Compound	Case	Functional	Remark	Elastic stiffness constant C44 [GPa]	Elastic stiffness constant C55 [GPa]	Elastic stiffness constant C66 [GPa]
polar orthorhombic Hf₀.₅Zr₀.₅O₂ (space group 29) with a cation-site Ce fraction of 12.5%	fully relaxed, one Hf₁₄Zr₁₄Ce₄O₆₄ special quasirandom structure (SQS), single-domain, x_1 along the long axis and x_3 along P, with P referenced to fluorite	HSE06	not checked against measurements	87	75	113
La–Ce co-doped polar o-phase HfO₂ (Pca2_1) with La on 6.25% and Ce on 3.12% of cation sites, compensated by vacancies on 1.56% of O sites	fully relaxed, one Hf₂₉La₂CeO₆₃ special quasirandom structure (SQS), single-domain, x_1 along the long axis and x_3 along P, with P referenced to fluorite	LDA	not checked against measurements	88	83	118
Y–Ti co-doped polar o-phase HfO₂ (Pca2_1) with Y on 6.25% and Ti on 3.12% of cation sites, compensated by vacancies on 1.56% of O sites	fully relaxed, one Hf₂₉Y₂TiO₆₃ special quasirandom structure (SQS), single-domain, x_1 along the long axis and x_3 along P, with P referenced to fluorite	r²SCAN	not checked against measurements	86	78	120
ferroelectric Pca21-phase HfO₂ with uncompensated V_O (1.56% of O sites)	-2% biaxially strained single-domain (111) film, Hf₃₂O₆₃ cell, axes 1 and 3 along the long axis and the fluorite-referenced polarization, respectively	LDA	not checked against measurements	99	111	154
polar orthorhombic (Pca21) ZrO2 with Al on 6.25% of the cation sites, Ge on 3.12% of the cation sites and compensating vacancies on 1.56% of the O sites	stress-free, one quasi-random Zr29Al2GeO63 cell, single domain, axis 1 the long one and 3 along the polarization as counted from fluorite	LDA	not checked against measurements; the polar phase is strongly distorted	68	39	87
strontium-doped HfO₂ in the polar Pca2_1 phase, Sr on 3.12% of cation sites with compensating V_O on 1.56% of O sites	one Hf₃₁SrO₆₃ quasi-random supercell as a single-domain (111) film, equibiaxial strain of -3%, Voigt axes set with 1 on the long axis and 3 on the polarization vector counted from the fluorite structure	r²SCAN+rVV10	not checked against measurements	98	103	138
ZrO₂:(La,H) in the polar Pca2₁ phase, 6.25% cation-site La and 3.12% anion-site H	fully relaxed, one Zr₃₀La₂O₆₂H₂ special quasirandom structure (SQS), single-domain, x_1 along the long axis and x_3 along P, with P referenced to fluorite	LDA	not checked against measurements	84	85	116
cobalt-doped Hf₀.₅Zr₀.₅O₂ in the polar Pca2_1 phase, Co on 9.38% of cation sites with compensating V_O on 4.69% of O sites	fully relaxed, one Zr₁₅Hf₁₄Co₃O₆₁ special quasirandom structure (SQS), single-domain, x_1 along the long axis and x_3 along P, with P referenced to fluorite	HSE06	not checked against measurements	65	58	87
polar orthorhombic (Pca21) HfO₂	(111) film with εxx = εyy = -1% in the film plane, monodomain, index 1 for the long axis, index 3 for the polarization direction relative to fluorite	LDA	not checked against measurements	99	108	151
polar orthorhombic ZrO₂ (space group 29) with a cation-site Te fraction of 3.12%	fully relaxed, one Zr₃₁TeO₆₄ special quasirandom structure (SQS), single-domain, x_1 along the long axis and x_3 along P, with P referenced to fluorite	r²SCAN+rVV10	not checked against measurements	87	90	122
gallium-doped Hf₀.₅Zr₀.₅O₂ in the polar Pca2_1 phase, Ga on 6.25% of cation sites with compensating V_O on 1.56% of O sites	one Hf₁₅Zr₁₅Ga₂O₆₃ quasi-random supercell as a single-domain (001) film, equibiaxial strain of +1%, Voigt axes set with 1 on the long axis and 3 on the polarization vector counted from the fluorite structure	r²SCAN+rVV10	not checked against measurements	75	61	96
polar orthorhombic (Pca21) HfO2 with La on 6.25% of the cation sites and compensating vacancies on 1.56% of the O sites	stress-free, one quasi-random Hf30La2O63 cell, single domain, axis 1 the long one and 3 along the polarization as counted from fluorite	HSE06	not checked against measurements	92	76	114
zinc-doped HfO₂ in the polar Pca2_1 phase, Zn on 9.38% of cation sites with compensating V_O on 4.69% of O sites	fully relaxed, one Hf₂₉Zn₃O₆₁ special quasirandom structure (SQS), single-domain, x_1 along the long axis and x_3 along P, with P referenced to fluorite	HSE06	not checked against measurements	72	67	94
polar orthorhombic (Pca21) ZrO2 with Mg on 3.12% of the cation sites and Ta on 6.25% of the cation sites	stress-free, one quasi-random Zr29Ta2MgO64 cell, single domain, axis 1 the long one and 3 along the polarization as counted from fluorite	r²SCAN+rVV10	not checked against measurements	86	86	122
polar orthorhombic (Pca21) HfO2 with Bi on 12.5% of the cation sites and compensating vacancies on 3.12% of the O sites	stress-free, one quasi-random Hf28Bi4O62 cell, single domain, axis 1 the long one and 3 along the polarization as counted from fluorite	r²SCAN+rVV10	not checked against measurements	85	57	105
Hf₀.₅Zr₀.₅O₂:(Al,F) in the polar Pca2₁ phase, 3.12% cation-site Al and 1.56% anion-site F	fully relaxed, one Zr₁₆Hf₁₅AlO₆₃F special quasirandom structure (SQS), single-domain, x_1 along the long axis and x_3 along P, with P referenced to fluorite	GGA-PBEsol	not checked against measurements	83	82	119
polar orthorhombic (Pca21) HfO2 with Sc on 6.25% of the cation sites and compensating vacancies on 1.56% of the O sites	(111) film at +3% biaxial strain, one quasi-random Hf30Sc2O63 cell, single domain, axis 1 the long one and 3 along the polarization as counted from fluorite	r²SCAN	not checked against measurements	73	-11	81
polar orthorhombic (Pca21) HfO2 with Al on 6.25% of the cation sites, Si on 3.12% of the cation sites and compensating vacancies on 1.56% of the O sites	stress-free, one quasi-random Hf29Al2SiO63 cell, single domain, axis 1 the long one and 3 along the polarization as counted from fluorite	LDA	not checked against measurements	76	36	98
polar orthorhombic Hf₀.₅Zr₀.₅O₂ (space group 29) with a cation-site Ce fraction of 6.25%	one Hf₁₅Zr₁₅Ce₂O₆₄ quasi-random supercell as a single-domain (111) film, equibiaxial strain of +2%, Voigt axes set with 1 on the long axis and 3 on the polarization vector counted from the fluorite structure	r²SCAN	not checked against measurements	80	59	101
polar orthorhombic Hf₀.₅Zr₀.₅O₂ (space group 29) with a cation-site Sn fraction of 12.5%	fully relaxed, one Hf₁₄Zr₁₄Sn₄O₆₄ special quasirandom structure (SQS), single-domain, x_1 along the long axis and x_3 along P, with P referenced to fluorite	GGA-PBEsol	not checked against measurements	84	76	119
polar orthorhombic ZrO₂ (space group 29) with a cation-site Sn fraction of 25%	fully relaxed, one Zr₂₄Sn₈O₆₄ special quasirandom structure (SQS), single-domain, x_1 along the long axis and x_3 along P, with P referenced to fluorite	GGA-PBEsol	not checked against measurements	76	49	100
Al–Y co-doped polar o-phase ZrO₂ (Pca2_1) with Al on 6.25% and Y on 6.25% of cation sites, compensated by vacancies on 3.12% of O sites	fully relaxed, one Zr₂₈Al₂Y₂O₆₂ special quasirandom structure (SQS), single-domain, x_1 along the long axis and x_3 along P, with P referenced to fluorite	GGA-PBEsol	not checked against measurements; a more distorted form of the stress-free polar phase is lower	69	52	94
gallium-doped Hf₀.₅Zr₀.₅O₂ in the polar Pca2_1 phase, Ga on 18.8% of cation sites with compensating V_O on 4.69% of O sites	fully relaxed, one Hf₁₃Zr₁₃Ga₆O₆₁ special quasirandom structure (SQS), single-domain, x_1 along the long axis and x_3 along P, with P referenced to fluorite	GGA-PBEsol	not checked against measurements	69	49	84
calcium-doped ZrO₂ in the polar Pca2_1 phase, Ca on 3.12% of cation sites with compensating V_O on 1.56% of O sites	fully relaxed, one Zr₃₁CaO₆₃ special quasirandom structure (SQS), single-domain, x_1 along the long axis and x_3 along P, with P referenced to fluorite	HSE06	not checked against measurements	84	74	110